ZnAu2F8 (space group P4/mcc) by r2SCAN => formation energy per atom -1.56 eV/atom
RbK3H4 (space group I4/mmm, no. 139) by r2SCAN => cell volume per atom 23.8 Å^3/atom